Crystal	Space group	Case	measured	Method	Remark	Result
tetragonal Ga3PAs2	I-4m2	-	-	DFT-PBE	doubtful	mean high-frequency relative permittivity 13.17; long-wavelength index of refraction (isotropic average) 3.629
B3 AlP	-	-	electronic permittivity = 7.5 (zinc-blende), refractive index = 3.03 (near band-gap wavelength)	DFT-PBEsol	-	mean high-frequency relative permittivity 8.299; long-wavelength index of refraction (isotropic average) 2.881; optical birefringence (extraordinary minus ordinary) 0.000
cubic HgF2	-	at a pressure of 2.5 GPa	-	DFT-PBEsol	doubtful	mean high-frequency relative permittivity 3.899; long-wavelength index of refraction (isotropic average) 1.974
orthorhombic ordered Ge0.5Si0.5O2	Cmmm	using the SnSiO4 cell parameters	-	DFT-PBEsol	doubtful	mean high-frequency relative permittivity 4.659
zinc-blende GaN	-	using the AlN cell parameters	unstrained GaN (zincblende, F-43m): electronic permittivity = 5.3 (300 K)	DFT (LDA)	-	mean high-frequency relative permittivity 5.481
vacancy-ordered double perovskite Rb2SnCl6	Fm-3m	-3% axial strain in the [110] direction	unstrained Rb2SnCl6 (Fm-3m): refractive index = 1.658 (at 589 nm)	DFT-PBEsol	-	mean high-frequency relative permittivity 3.001; long-wavelength index of refraction (isotropic average) 1.732
AlB2N2P	P3m1	-	-	DFT-PBEsol	doubtful	mean high-frequency relative permittivity 6.765; long-wavelength index of refraction (isotropic average) 2.601
Janus SnSSe	P3m1	-	-	PBE+D3(BJ)	doubtful	mean high-frequency relative permittivity 10.19